We ran B2GP-PLYP-D3(BJ)//ωB97X-D3(BJ) on the gas-phase dissociative ionization e⁻ + Zn(OH)(hfac) → Zn(OH) + hfac⁺ (rearranged) + 2 e⁻ (hfac: hexafluoroacetylacetonato) (remark: not checked against measurements) and found that its thermodynamic energy threshold E_thr at 0 K is 14.41 eV.
When the gas-phase ion-pair formation e⁻ + Mo(CO)3(PMe3) → Mo(CO)2(PMe3)⁻ + CO⁺ + e⁻ is calculated with ωB97M-V//ωB97X-D3(BJ) (remark: not checked against measurements), the thermodynamic energy threshold E_thr at 0 K is 15.31 eV.
We ran PBE0-D3(BJ)//ωB97X-D3(BJ) on the gas-phase dissociative ionization e⁻ + BMe2(OEt) → BMe(OEt)⁺ + CH3 + 2 e⁻ (remark: not checked against measurements) and found that its thermodynamic energy threshold E_thr at 0 K is 9.88 eV.
We ran ωB97M-V//ωB97X-D3(BJ) on non-resonant production of the fragment ion pair Ni⁻ + PH3⁺ by electron impact on gaseous Ni(PH3) (remark: not checked against measurements; unsure, as CCSD(T) disagrees; the double hybrid and the other functionals disagree) and found that its thermodynamic energy threshold E_thr at 0 K is 9.54 eV.
When the SiH3⁻ + ScCl2 fragmentation channel in DEA to gaseous Sc(SiH3)Cl2 is calculated with B2GP-PLYP-D3(BJ)//ωB97X-D3(BJ) (remark: not checked against measurements), the thermodynamic energy threshold E_thr at 0 K is 1.28 eV.
When the electron-impact fragmentation of IrF3(NH2) gas into the cation IrF2(NH2)⁺ and the atomic anion F⁻ is calculated with CCSD(T)//ωB97X-D3(BJ) (remark: not checked against measurements), the thermodynamic energy threshold E_thr at 0 K is 9.16 eV.
When electron-impact ion-pair formation from gas-phase InCl3(OH2) producing InCl3⁻ and H2O⁺ is calculated with CCSD(T)//ωB97X-D3(BJ) (remark: not checked against measurements), the thermodynamic energy threshold E_thr at 0 K is 10.94 eV.
When the gas-phase dissociative ionization e⁻ + Ir(MeCp)(cod) → Ir(MeCp)⁺ + cod + 2 e⁻ (cod: 1,5-cyclooctadiene) is calculated with B2GP-PLYP-D3(BJ)//ωB97X-D3(BJ) (remark: not checked against measurements), the thermodynamic energy threshold E_thr at 0 K is 11.84 eV.
We ran ωB97M-V//ωB97X-D3(BJ) on the gas-phase dissociative ionization e⁻ + ZnEt → Zn⁺ + C2H5 + 2 e⁻ (remark: not checked against measurements) and found that its thermodynamic energy threshold E_thr at 0 K is 9.85 eV.
We ran B2GP-PLYP-D3(BJ)//ωB97X-D3(BJ) on the gas-phase ion-pair formation e⁻ + Be(OH)2 → Be(OH)⁺ + OH⁻ + e⁻ (remark: not checked against measurements) and found that its thermodynamic energy threshold E_thr at 0 K is 12.35 eV.
We ran ωB97M-V//ωB97X-D3(BJ) on the gas-phase ion-pair formation e⁻ + Si(CH2SiMe3)(OMe)3 → Si(OMe)3⁻ + CH2SiMe3⁺ (rearranged) + e⁻ (remark: not checked against measurements) and found that its thermodynamic energy threshold E_thr at 0 K is 9.12 eV.
When the gas-phase dissociative electron attachment e⁻ + iPrCpH → C7H9⁻ (SMILES C[CH]C1=CC=CC1) + CH3 (parent molecule: 1-isopropylcyclopentadiene) is calculated with ωB97M-V//ωB97X-D3(BJ) (remark: not checked against measurements), the thermodynamic energy threshold E_thr at 0 K is 2.40 eV.
We ran ωB97M-V//ωB97X-D3(BJ) on the gas-phase dissociative ionization e⁻ + SiI3 → SiI2⁺ + I + 2 e⁻ (remark: not checked against measurements) and found that its thermodynamic energy threshold E_thr at 0 K is 10.14 eV.
We ran PBE0-D3(BJ)//ωB97X-D3(BJ) on the gas-phase dissociative ionization e⁻ + InCl2(dmae) → InCl(dmae) + Cl⁺ + 2 e⁻ (dmae: 2-dimethylaminoethoxo) (remark: not checked against measurements) and found that its thermodynamic energy threshold E_thr at 0 K is 16.95 eV.
When the gas-phase dissociative ionization e⁻ + MgCl(OSiMe3) → MgCl⁺ + OSiMe3 + 2 e⁻ is calculated with PBE0-D3(BJ)//ωB97X-D3(BJ) (remark: not checked against measurements), the thermodynamic energy threshold E_thr at 0 K is 12.49 eV.
We ran ωB97M-V//ωB97X-D3(BJ) on the gas-phase electron-impact dissociative ionization e + Si2H5 → SiH2⁺ + SiH3 + 2e (remark: not checked against measurements) and found that its thermodynamic energy threshold E_thr at 0 K is 11.35 eV.
We ran r²SCAN-D4//ωB97X-D3(BJ) on dissociative electron attachment to gas-phase RhS2 yielding S⁻ and RhS (remark: not checked against measurements; a ground state's spin is unsure; a species has a lower, rearranged form) and found that its thermodynamic energy threshold E_thr at 0 K is 1.64 eV.
When the gas-phase dissociative electron attachment e⁻ + ZnEt(OtBu) → Zn(OtBu)⁻ + C2H5 is calculated with B2GP-PLYP-D3(BJ)//ωB97X-D3(BJ) (remark: not checked against measurements), the thermodynamic energy threshold E_thr at 0 K is 1.27 eV.
We ran CCSD(T)//ωB97X-D3(BJ) on the gas-phase dissociative ionization e⁻ + CH2NH2 → NH2 + CH2⁺ + 2 e⁻ (parent molecule: aminomethyl radical) (remark: not checked against measurements) and found that its thermodynamic energy threshold E_thr at 0 K is 14.62 eV.
When the gas-phase dissociative ionization e⁻ + Hf(NMe2)(OEt) → Hf(OEt) + NMe2⁺ + 2 e⁻ is calculated with B2GP-PLYP-D3(BJ)//ωB97X-D3(BJ) (remark: not checked against measurements; a ground state's spin is unsure; the ion is taken intact, though it has a lower isomer), the thermodynamic energy threshold E_thr at 0 K is 12.81 eV.
We ran CCSD(T)//ωB97X-D3(BJ) on dissociative electron attachment to gas-phase GeH2(vinyl) yielding C2H3⁻ and neutral GeH2 (remark: not checked against measurements) and found that its thermodynamic energy threshold E_thr at 0 K is 1.89 eV.
We ran PBE0-D3(BJ)//ωB97X-D3(BJ) on the IrF4⁺ + F + 2e⁻ channel in electron ionization of gaseous IrF5 (remark: not checked against measurements; a ground state's spin is unsure) and found that its thermodynamic energy threshold E_thr at 0 K is 13.94 eV.
We ran r²SCAN-D4//ωB97X-D3(BJ) on the gas-phase dissociative ionization e⁻ + Zr(NMe2)2(OH) → Zr(NMe2)(OH)⁺ + NMe2 + 2 e⁻ (remark: not checked against measurements) and found that its thermodynamic energy threshold E_thr at 0 K is 9.39 eV.
When dissociative electron attachment to gas-phase GaCl3(PH3) yielding Cl⁻ and GaCl2(PH3) is calculated with B2GP-PLYP-D3(BJ)//ωB97X-D3(BJ) (remark: not checked against measurements), the thermodynamic energy threshold E_thr at 0 K is 0.85 eV.
When the gas-phase dissociative electron attachment e⁻ + C3H6 → allyl + H⁻ (parent molecule: propene, allyl: allyl radical) is calculated with PBE0-D3(BJ)//ωB97X-D3(BJ) (remark: not checked against measurements), the thermodynamic energy threshold E_thr at 0 K is 2.94 eV.
We ran CCSD(T)//ωB97X-D3(BJ) on the gas-phase dissociative electron attachment e⁻ + InF2Br → InF2⁻ + Br (remark: not checked against measurements) and found that its thermodynamic energy threshold E_thr at 0 K is -0.07 eV.
When the gas-phase dissociative ionization e⁻ + SiH3(tBu) → SiH2(tBu)⁺ + H + 2 e⁻ is calculated with r²SCAN-D4//ωB97X-D3(BJ) (remark: not checked against measurements), the thermodynamic energy threshold E_thr at 0 K is 10.69 eV.
We ran CCSD(T)//ωB97X-D3(BJ) on dissociative electron attachment to gas-phase CoOI2 yielding I⁻ and CoOI (remark: not checked against measurements; a ground state's spin is unsure) and found that its thermodynamic energy threshold E_thr at 0 K is -2.39 eV.
When the dissociative attachment of a free electron to SF5 (gas phase, products SF4⁻ and F) is calculated with r²SCAN-D4//ωB97X-D3(BJ) (remark: not checked against measurements), the thermodynamic energy threshold E_thr at 0 K is 0.18 eV.
When the gas-phase ion-pair formation e⁻ + SnHMe → SnMe⁺ + H⁻ + e⁻ is calculated with r²SCAN-D4//ωB97X-D3(BJ) (remark: not checked against measurements), the thermodynamic energy threshold E_thr at 0 K is 8.72 eV.
We ran ωB97M-V//ωB97X-D3(BJ) on the gas-phase dissociative ionization e⁻ + CI4 → CI3 + I⁺ + 2 e⁻ and found that its thermodynamic energy threshold E_thr at 0 K is 11.87 eV.
We ran PBE0-D3(BJ)//ωB97X-D3(BJ) on the gas-phase dissociative electron attachment e⁻ + SiEt(NMe2) → SiEt⁻ + NMe2 (remark: not checked against measurements) and found that its thermodynamic energy threshold E_thr at 0 K is 2.88 eV.